Simulation summary

We ran r2SCAN + T-matrix on Sb on Al's site in α-Al2O3 [R-3c] (charge +2) (remark: not checked against measurements; the defect's scattering is probably a little low; a weak resonance can come from the cell's size) and found that its phonon-scattering resonance frequency f_res is 4.9 THz.
When the cleavage of the Ge–Si bond by aqueous OH⁻ in the Ge(SiH3)2F-SiH3 cluster model of SiGe (microsolvated by 3 extra waters, 1 mol/L etchant, associative route) is calculated with r2SCAN-D4/SMD//B3LYP-D4 (remark: this method missed its lab check), the free energy of the product complex with respect to the isolated reactants at 25 °C is -14.1 kJ mol⁻¹.
When Sc-doped wurtzite GaN with Sc on 33.3% of cation sites (film orientation (0001), biaxial strain +2%, one Ga32Sc16N48 SQS, switching path: uniform, via layered hexagonal) is calculated with GGA-PBEsol (remark: not checked against measurements), the ferroelectric switching barrier is 200.3 meV per formula unit and the total energy change on polarization reversal with the dopant configuration frozen is 0.6 meV per formula unit.
When Ge (germanium) [No. 227] (tensile axis ∥ [221], all other σ_ij = 0) is calculated with r²SCAN, the tensile modulus at low strain is 144 GPa.
We ran LAK on r2SCAN geometries on a Zn atom (bonded to 4 O; 3.13 Å from the defect) at an O vacancy (charge +2; the missing O was bonded to 1 In, 1 Ga and 2 Zn; nearest metals Zn at 1.7 Å, In at 2.3 Å, Ga at 2.5 Å, Zn at 3.1 Å and Zn at 3.3 Å) in amorphous In-Ga-Zn oxide (In:Ga:Zn = 1:1:2) (remark: such values missed their lab check; a learned potential made the glass; includes a lasting rearrangement of the glass) and found that its QCC C_Q for Zn-67 is -10.7 MHz.
When interstitial W in Cu2O [Pn-3m] is calculated with r²SCAN (remark: this charge state isn't settled), the r_min(W–O), charge state q = +1 is 1.87 Å and the r_min(W–O), charge state q = 0 is 1.85 Å.
We ran B3LYP-D4/C-PCM on the third transition state in the aqueous cleavage of the Si-N bond of Si(NHSiH3)3-NH2 (a cluster model of silicon nitride) by F⁻ (3 further explicit waters, etchant at 1 mol/L, associative path; at this point: Si-N breaks) and found that its interatomic distance r(Si-N) for the bond to the departing group is 2.745 Å and its magnitude of the imaginary wavenumber is 99 cm^-1.
We ran ωB97M-V//ωB97X-D3(BJ) on the gas-phase dissociative ionization e⁻ + CaF2 → CaF + F⁺ + 2 e⁻ (remark: not checked against measurements) and found that its thermodynamic energy threshold E_thr at 0 K is 23.47 eV.
When the reaction cyclo[C(CC)CHCHCHCHCH]* + O* → cyclo[C(CC)CCHCHCHCH]* + OH* on Ru(10-15) is calculated with RPBE//rev-vdW-DF2, the ΔE‡ from the separately adsorbed reactants is 1.67 eV.
We ran HSE06-D3(BJ)//r2SCAN+rVV10 with a CCSD(T) cluster correction on the etch step (*Si)(*SiH)2SiF + HCl(g) → (*Si)(*SiH)SiClF + *SiH2 (HCl breaking the Si-Si chain bond) on H-covered Si(110) with one adatom bound to each topmost Si (1.25 nm² slab model) (remark: r2SCAN+rVV10 missed its lab check on barriers) and found that its E(TS) − E(adsorbed reactants) is 2.05 eV, its E(TS) − E(separated reactants) is 1.84 eV and its reverse barrier is 1.71 eV.
We ran B3LYP-D4/C-PCM on Ge–Sn bond cleavage in GeH3-SnH3 (a cluster model of GeSn) by HF in aqueous solution (extra explicit H2O: 3, etchant: 1 mol/L, pathway: direct, no adduct) (remark: this method missed its lab check) and found that its rise in G at 25 °C evaluated between the same two points as the ωB97M-V barrier is 144.5 kJ mol⁻¹.
When interstitial H in amorphous Ga-Zn-O with an Ga/Zn atomic ratio of 2/1 (168-atom cell, configuration 8, Fermi energy at the conduction band edge, ½H2 reference) is calculated with HISS (remark: a learned potential made the glass; the activation energy is too high, to judge by measurements), the sum of the lowest formation energy and the long-range migration barrier, charge +1 is 1.67 eV.